{"formula": "zinc-blende InP", "sg": "F-43m", "case": "Tc on In's site, net spin 1 μB at charge +1 and 0 μB at charge 0", "xc": "HISS", "remark": "this method missed its lab check", "ε(+1/0) − Ev [eV]": 0.48, "Ec − ε(+1/0) [eV]": 1.25}
{"formula": "BN", "sg": "F-43m", "case": "vanadium (V, which isn't a vacancy) on B's site, net spin 0 μB at charge +2 and 1 μB at charge +1", "xc": "DD-r²SCAN", "ε(+2/+1) − Ev [eV]": 0.52, "Ec − ε(+2/+1) [eV]": 6.16}
{"formula": "ordered inverse spinel Zn2SnO4", "sg": "P4_122", "case": "K atom occupying a Sn lattice site", "xc": "DD-RSH-CAM", "remark": "the host's gap may be too wide", "ε(−2/−3) − Ev [eV]": 3.53, "Ec − ε(−2/−3) [eV]": 1.25}
{"formula": "4H-SiC", "case": "H–Cl defect pair (H_i–Cl_C), C site with quasi-cubic stacking, spin magnetic moments of 1 μB in the +1 charge state and 0 μB in the 0 charge state, with the 0 state in a metastable atomic configuration", "xc": "DD-r²SCAN", "remark": "depends on the cell's size", "ε(+1/0) − Ev [eV]": 2.89, "Ec − ε(+1/0) [eV]": 0.61}
{"formula": "monoclinic HfO2", "sg": "P2_1/c", "case": "La–C defect pair (La_Hf–C_O), 4-fold Hf-coordinated O site, mean distance 2.20 Å, total magnetic moment 0 μB for q = -1 and 1 μB for q = -2, metastable configuration for q = -1", "xc": "HSE06", "remark": "a lower electronic state was found", "ε(−1/−2) − Ev [eV]": 2.67, "Ec − ε(−1/−2) [eV]": 3.05}
{"formula": "zinc-blende GaAs", "sg": "F-43m", "case": "interstitial Rh, net spin 2 μB at charge +1 and 1 μB at charge 0", "xc": "DD-r²SCAN", "ε(+1/0) − Ev [eV]": 0.81, "Ec − ε(+1/0) [eV]": 0.54}
{"formula": "BiSbTe3", "sg": "P2/m", "case": "Cu on Bi's site, an ordered alloy", "xc": "HSE06 + a hydrogenic model with r²SCAN's band mass", "remark": "an unsure finite-size correction; spin-orbit coupling matters here, and is left out; less sure for a partly filled d or f shell; this method missed its lab check", "ε(0/−1) − Ev [eV]": 0.00, "Ec − ε(0/−1) [eV]": 0.63, "ε(−1/−2) − Ev [eV]": 0.00, "Ec − ε(−1/−2) [eV]": 0.63}
{"formula": "HfZrO4", "sg": "Pc", "case": "C on O's site next to Ti on Hf's site, an ordered alloy, in its lowest form at each charge", "xc": "r2SCAN", "remark": "its two charges lie on unlike sites or axes; not checked against measurements", "ε(+2/−2) − Ev [eV]": 2.46, "∂(ε(+2/-2) − E_VBM)/∂P [meV/GPa]": 6, "∂(E_CBM − ε(+2/-2))/∂P [meV/GPa]": 7}